Simulation summary

| formula | system | method | remark | initial-state zinc 1s core-electron binding energy minus its mean value in the film without defects [eV] | Zn 1s BE shift (initial state only, same atom, defective minus pristine) [eV] |
|---|---|---|---|---|---|
| amorphous In-Zn oxide (In:Zn = 1:2) | Zn atom (bonded to 4 O; 3.25 Å from the defect) at an O vacancy (charge 0; the missing O was bonded to 2 In and 1 Zn; nearest metals In at 1.6 Å, Zn at 1.6 Å, In at 2.1 Å, Zn at 2.9 Å and Zn at 3.2 Å) | r²SCAN | not checked against measurements; a learned potential made the glass; with the core hole its sign may differ | 0.12 | 0.04 |